Calculated properties

Calculations on the Al_Hf–Ti_Hf complex in o-HfO2 [Pca2_1] (charge 0, spin 1/2, about C1 symmetry, nucleus: Hf with 7 O at 2.06 to 2.32 Å, 3.54 Å from the atom with the most spin) with HSE06 hybrid DFT (remark: a lower, rearranged state exists; the electron may be partly the host's own) yield a net spin on the atom (in its Voronoi cell) of -0.001 electrons and a net d spin on the atom (in its PAW sphere) of -0.001 electrons.
With PBEsol on HSE06 geometries, we obtain for the point defect Ni_Si in 3C-SiC [F-43m] (3C polytype, charge 0, spin 1, about Cs symmetry, nucleus: Ni with 4 C at 1.95 to 1.96 Å, part of the defect and with the most spin) a net spin on the atom (in its Voronoi cell) of 0.822 electrons.